{"compound": "TlCs₃F₄", "space_group": "R3m", "system": "+1% isotropic strain within the (0001) plane", "method": "GW (G₀W₀@r²SCAN)", "theoretical band gap [eV]": 6.69}
{"compound": "CdIn4As4S", "space_group": "R3m", "method": "DFT-r2SCAN", "remark": "doubtful: the gap is so narrow that the bands may be crossed or inverted", "theoretical band gap [eV]": 0.14}
{"compound": "SnCuAg₂", "space_group": "P4/mmm", "method": "DFT-PBEsol", "theoretical band gap [eV]": 0.00}
{"compound": "TiAg₂K₂S₄", "space_group": "C222", "method": "DFT-r2SCAN", "theoretical band gap [eV]": 1.84}